DFT results

ordered YMg0.75Zn0.25 (P4/mmm, no. 123); r²SCAN+rVV10; bulk modulus K: 48 GPa
Zr2TiN(10-14) surface (R-3m, no. 166), slab: large; BEEF-vdW, on RPBE's structures; BEEF-vdW hydrogen adsorption energy E_ads: -1.20 eV
Mg2HgTe3 (Cc, no. 9); G0W0 with spin-orbit coupling; calculated band gap: 2.26 eV
PZT 80/20 (Cm, no. 8); r²SCAN+rVV10; D_calc: 7.90 g/cm^3; formation energy ΔEcp relative to the most competing phases: 30 meV/atom; cohesion energy: 6.21 eV/atom
ilmenite-type ZnMnO3; r²SCAN+rVV10; bulk modulus K: 202 GPa
Sc2In4O9 (P-3c1, no. 165), point defect V_{O}^{0}, O-rich limit; r2SCAN; ΔEf: 4.52 eV
WAlSi(0001) surface (P3212, no. 153); r2SCAN; surface energy per unit area: 2.32 J m-2
MnFeAl4 (Cmmm, no. 65); r2SCAN; net magnetization: 0.00 μB per atom
half-Heusler TiIrSn(100) surface; r2SCAN; surface energy per unit area: 1.57 J m-2
Pt3Si2 (Cmcm), interstitial Ne; r2SCAN; volume change on inserting one Ne atom: 18.7 Å³; change in total magnetic moment of the cell on adding one Ne atom: 0.00 μB
TbPdGa2(010) surface (Cmcm, no. 63); r2SCAN; E_vac − EF: 3.43 eV
ScNiGe(101) surface (Pnma, no. 62), spin-unpolarized; r2SCAN; surface energy per unit area: 1.42 J m-2
Co4Zn (I4/m, no. 87); r2SCAN; bulk modulus K: 177 GPa
Zn2SnGeN4 (I-4); the study of doping limits (r²SCAN, against HSE06's band edges); n-type doping limit below the CBM: -0.44 eV; p-type doping limit relative to the valence band maximum: 0.90 eV; min(n-type doping limit below CBM, p-type doping limit above VBM): -0.44 eV
SbS2 (C2/m, no. 12); optB86b-vdW; D_calc: 4.37 g/cm^3; formation energy ΔEcp relative to the most competing phases: 3 meV/atom
Hf5FeSb2 (I4/mcm, no. 140); r2SCAN; bulk modulus K: 120 GPa